crystal; space group; theory; result
Sr2Ni2Cu; R-3m; r²SCAN+rVV10; "imaginary part of the interband dielectric function at 0.5 eV 70; imaginary part of the interband dielectric function at 0.75 eV 32; imaginary part of the interband dielectric function at 1 eV 21; imaginary part of the interband dielectric function at 1.25 eV 14; imaginary part of the interband dielectric function at 1.5 eV 9.2; imaginary part of the interband dielectric function at 2 eV 8.7"
tetragonal AgPtBa2N; P4/mmm, #123; r²SCAN+rVV10; "imaginary part of the interband dielectric function at 3 eV 8.5; imaginary part of the interband dielectric function at 5 eV 3.8"